Computed values

Formula & Space group & System & Theory & Electronic density of states near the Fermi level (within about 0.4 eV) [states/eV per atom] \\
\hline
Ni3Sn & P63/mmc & Cd substituting for Ni, 1 in 18 & PBEsol & 0.746 \\